Simulation summary

Task: estimate the DFT (PBEsol) result for Pd3Fe2Co [Cm, monoclinic].
Answer: mean distance between the palladium site and the 8 closest atoms 2.638 Å